Calculated properties

With LDA, we obtain for the calcium copper zinc germanide Ca2Cu4ZnGe3 (space group P-4m2, No. 115) an average DOS within approximately ±0.4 eV of the Fermi level of 0.402 states/eV per atom. With r2SCAN, we obtain for MgRh6SiAs3 (space group P-6m2, No. 187) an average DOS within approximately ±0.4 eV of the Fermi level of 0.430 states/eV per atom. With HSE03, we obtain for intermetallic Pt3Ni5 (space group C2/m, No. 12) (remark: doubtful: the cells may be in different spin or electronic states, so their differences needn't come from the stated change) an average DOS within approximately ±0.4 eV of the Fermi level of 0.380 states/eV per atom, a degree of spin polarisation around E_F of -26.96 % and a maximum spin magnetic moment on a single atom of 1.173 μ_B. With AM05, we obtain for O substituting for N (next to 2 Ti and 4 Zr) in Zr3TiN4 (space group C2/m) (12.5% O) an average DOS within approximately ±0.4 eV of the Fermi level of 0.361 states/eV per atom. With PBEsol, we obtain for a Ti-on-Hf substitution in intermetallic Hf2Zr7 (space group P-62m, No. 189) (site fraction 1/6) an average DOS within approximately ±0.4 eV of the Fermi level of 1.147 states/eV per atom. Calculations on Sb substituting for Cr in CrPt5P (space group P4/mmm) (1 in 4) with r²SCAN+rVV10 yield an average DOS within approximately ±0.4 eV of the Fermi level of 0.550 states/eV per atom, a degree of spin polarisation around E_F of 58.76 %, a total spin magnetic moment of the cell of 11.56 μ_B and a maximum spin magnetic moment on a single atom of 3.551 μ_B. With HSE06, we obtain for LaPdGa2Al4 (space group P4/mmm) (remark: doubtful) an average DOS within approximately ±0.4 eV of the Fermi level of 0.184 states/eV per atom. With HSE06, we obtain for Au substituting for Pd (next to 4 Ag, 2 La and 6 Pd) in LaPd5Ag2 (space group C2/m) (1 in 20) (remark: doubtful: the average over energy may be far from the value at the Fermi level itself, and can even change the other way) an average DOS within approximately ±0.4 eV of the Fermi level of 0.170 states/eV per atom. Calculations on an Ir-on-Pt substitution in intermetallic RhPtCuAl (space group F-43m, No. 216) (site fraction 1/8) with TM (remark: doubtful: the cell isn't fully relaxed) yield an average DOS within approximately ±0.4 eV of the Fermi level of 0.521 states/eV per atom. With MS-PBEl, we obtain for a Na-on-Zr substitution in intermetallic Zr2Fe2In (space group P4/mbm, No. 127) (site fraction 1/12) an average DOS within approximately ±0.4 eV of the Fermi level of 0.757 states/eV per atom, a degree of spin polarisation around E_F of -10.40 %, a total spin magnetic moment of the cell of 20.68 μ_B and a maximum spin magnetic moment on a single atom of 2.343 μ_B. Calculations on the tungsten boride W2B3 (space group Imm2, No. 44) with TM yield an average DOS within approximately ±0.4 eV of the Fermi level of 0.269 states/eV per atom. Calculations on La3P2S (space group P-3m1, No. 164) with HSE06 (remark: doubtful) yield an average DOS within approximately ±0.4 eV of the Fermi level of 0.270 states/eV per atom. Calculations on a neutral Ru-on-Rh antisite defect in intermetallic RuRh2Ga3 (space group P4/mmm, No. 123) (periodic cell with 24 atoms) with r²SCAN+rVV10 yield an average DOS within approximately ±0.4 eV of the Fermi level of 0.338 states/eV per atom. Calculations on a Br-on-Te substitution in cobalt gold telluride Co2AuTe4 (space group I4_1/amd, No. 141) (site fraction 1/16) with HISS yield an average DOS within approximately ±0.4 eV of the Fermi level of 0.204 states/eV per atom. Calculations on the palladium selenide Pd3Se4 (space group R-3m, No. 166) with r²SCAN+D3(BJ) yield an average DOS within approximately ±0.4 eV of the Fermi level of 0.378 states/eV per atom. With HSEsol, we obtain for Nb2SiSTe (space group P3m1, No. 156) an average DOS within approximately ±0.4 eV of the Fermi level of 0.266 states/eV per atom. Calculations on a Ti-on-Ca substitution in intermetallic Ca2PdIn8 (space group P4/mmm, No. 123) (with 12.5% titanium) with HSE06 yield an average DOS within approximately ±0.4 eV of the Fermi level of 0.382 states/eV per atom. Calculations on titanium digermanide (space group Pnma, No. 62) with BEEF-vdW yield an average DOS within approximately ±0.4 eV of the Fermi level of 0.372 states/eV per atom. Calculations on an Al-on-Si substitution in scandium hafnium silicide ScHf2Si2 (space group P4/mbm, No. 127) (site fraction 1/12) with r²SCAN+SOC yield an average DOS within approximately ±0.4 eV of the Fermi level of 0.754 states/eV per atom. Calculations on a neutral N monovacancy in inverse perovskite Ca3TlN (periodic cell with 40 atoms) with PBEsol yield an average DOS within approximately ±0.4 eV of the Fermi level of 0.701 states/eV per atom. Calculations on a Ge-on-Ga substitution (next to 1 Ga and 3 Pt) in intermetallic Y3PtGa3 (space group P-1, No. 2) (site fraction 1/12) with r²SCAN+SOC yield an average DOS within approximately ±0.4 eV of the Fermi level of 0.542 states/eV per atom. With HSE06, we obtain for intermetallic TiIr2In (space group I4/mmm, No. 139) an average DOS within approximately ±0.4 eV of the Fermi level of 0.225 states/eV per atom, a shear modulus (VRH average) of 112.0 GPa, an E_VRH of 290.4 GPa, a stiffness matrix element C11 of 343.4 GPa, a stiffness matrix element C12 of 172.9 GPa and a stiffness matrix element C13 of 184.3 GPa. Calculations on a neutral Mg monovacancy (site 3 of 5) in intermetallic Mg14InGa (space group P4/mmm, No. 123) (periodic cell with 64 atoms) with SG4 (remark: doubtful) yield an average DOS within approximately ±0.4 eV of the Fermi level of 0.388 states/eV per atom. With r2SCAN, we obtain for a W-on-U substitution in yttrium uranium oxide YUO4 (space group I4_1/amd, No. 141) (site fraction 1/4) (remark: doubtful) an average DOS within approximately ±0.4 eV of the Fermi level of 0.396 states/eV per atom and a degree of spin polarisation around E_F of 98.96 %.